DFT results

[r²SCAN] HfZrC (P3m1): reflectance at 450 nm = 36 %, reflectance at 550 nm = 33 %, reflectance at 633 nm = 46 %, reflectance at 650 nm = 45 %
[r²SCAN] VFeNiGa (F4̄3m): reflectance at 450 nm = 59 %, reflectance at 550 nm = 56 %, reflectance at 633 nm = 56 %, reflectance at 650 nm = 56 %
[r²SCAN] Zr₂Pd₂CuAuIn₂ (P4̄m2): reflectance at 450 nm = 38 %, reflectance at 550 nm = 38 %, reflectance at 633 nm = 45 %, reflectance at 650 nm = 48 %
[r²SCAN] Sr₂CuAu₄Al₃ (P4̄m2): reflectance at 450 nm = 62 %, reflectance at 550 nm = 71 %, reflectance at 633 nm = 73 %, reflectance at 650 nm = 73 %